crystal	space group	functional	net magnetic moment μ [μB per atom]
Mn₂IrPd	C2/m, #12	TPSS	0.0